At the revPBE level, TiSnO₂Se (No. 25) (at 20 GPa) shows a volume of 14.6 Å³/atom.

According to PBE, Y3Sc4N7 (R-3m) (R-3m order with 43% unlike pairs) has a volume of 12.9 Å³/atom.

At the PBEsol level, NiCu7In4 (P-3m1) (at 4 GPa) shows a volume of 13.9 Å³/atom.

According to r2SCAN, InSc3O6 (Pm) (at 4 GPa) has a volume of 12.3 Å³/atom.